DFT results

initially bare Si0.5Ge0.5(100), with buckled dimers (p(2×2)), after adsorbing 13.1 F per nm², 1.23 nm² supercell by r2SCAN+rVV10 (remark: a rebuilt layer, which a real surface needn't reach; from a provisional projection; one random arrangement of the alloy) → ⟨ICOHP⟩ before modification (intact back bonds to Ge and Si, surface Si receiving 2 added F) -5.60 eV, post-modification mean ICOHP of intact back-bonds to Ge and Si at surface Si sites with 2 added F -5.85 eV